DFT results

1. PbSn2Se3 [P-3m1]: DFT-LDA volume 26.1 Å³ per atom